First-principles data

trigonal TiTaNbC₃ in P3m1, #156, neutral antisite titanium on the niobium sublattice, 24-site supercell by DFT (PBE) => density of states within about 0.4 eV of the Fermi level 0.320 states/eV per atom